Compound	Symmetry	Theory	Result
cubic Ge6Ir7La4	Im-3m, no. 229	r²SCAN	V_zz at the La nucleus 19.3 ×10²¹ V/m²; quadrupole asymmetry parameter for lanthanum 0.00; absolute value of the nuclear quadrupole coupling constant of lanthanum 96.0 MHz; frequency of the uppermost La NQR line 20.6 MHz; V_zz at the Ge nucleus 3.74 ×10²¹ V/m²; quadrupole asymmetry parameter for germanium 0.00
tetragonal B2Co5Zr3	P4/mbm, no. 127	r²SCAN	V_zz at the B nucleus -0.18 ×10²¹ V/m²; quadrupole asymmetry parameter for boron 0.92; absolute value of the nuclear quadrupole coupling constant of boron 0.174 MHz; frequency of the uppermost B NQR line 0.099 MHz